Calculated properties

We ran PBEsol on YNi$_{2}$Zn in Pmma, #51 and found that its energy of formation is -0.43 eV per atom.